First-principles data

An In atom (with a share of the trapped electrons; neighbours O at 2.10, 2.20 and 2.21 Å; nearest metal Ga at 2.74 Å; 2.1 Å from the defect) at an O vacancy holding one H (charge -1; as H on metal; the missing O was bonded to 2 In and 2 Ga; nearest metals Ga at 1.6 Å, In at 2.1 Å, Ga at 2.2 Å, In at 2.8 Å and Zn at 3.4 Å) in amorphous mixed oxide of indium, gallium and zinc in the atomic proportions 3:2:1 was studied in HSE06 ΔSCF on r2SCAN geometries (remark: not checked against measurements; a learned potential made the glass; it may ionize in a larger cell; metals trap two of the electrons, and in HSE06 such forms are almost never as stable as charge +1; without the cell's charged background, about 0.2 eV higher per unit of positive charge), where its In 3d binding energy relative to the average for indium in the defect-free film equals -0.37 eV.